Q: What does PET-OMat-S (machine-learned potential) give for ZnSiSb2 [R3m, rhombohedral]?
A: The volume per atom is 29 Å3/atom.

Q: What does GFN1-xTB (tight binding) give for Ti2SeS [Imm2, orthorhombic]?
A: The DOS within ~0.4 eV of E_F is 2.835 states/eV per atom.

Q: What does PBEsol give for a neutral Ta vacancy in TaNb2N3 [P-6m2] (24-atom cell)?
A: The DOS within ~0.4 eV of E_F is 0.278 states/eV per atom.

Q: What does PBE give for Bi incorporated on the Si sublattice (BiSi) (next to 2 C) in Si4CGe3 [Amm2, orthorhombic] (on 1 of 16 sublattice sites)?
A: The DOS within ~0.4 eV of E_F is 0.144 states/eV per atom.